Calculated properties

formula & symmetry & case & theory & theoretical band gap [eV] & experimental value \\
\hline
Al2CoNi & P4/mmm & - & DFT-PBEsol & 0.0 & - \\
Mo(1 1 0) slab & - & 4.5 Å slab & PW91 & 0.0 & bulk Mo (Im-3m): band gap 0 eV (a metal, no gap) \\